When rhombohedral Li2HfCl6 in R-3, rhombohedral is calculated with HISS, the calculated Eg^dir is 6.436 eV and the orientationally averaged effective hole mass (harmonic average) is 1.704 mₑ.
When a neutral Zr-on-Ca antisite in CaY2ZrP4 in P2/m (32-atom cell, from the pure elements) is calculated with MS-PBEl (remark: doubtful: it includes the strain energy of another functional's geometry), the formation energy E_f is -1.1 eV.
When Ti4Ta2MoWAl16 in Pm is calculated with DFT (PBEsol) (remark: doubtful: the cells may differ in a second way, such as a distortion that only some of them made, so their differences needn't come from the stated change), the cell volume per atom is 15 A^3/atom.
We ran SCAN+rVV10 on the orthorhombic CoPS (0 1 0) surface in Pmn21, orthorhombic (13.1 Å thick film) (remark: doubtful) and found that its vacuum work function is 5.2 eV.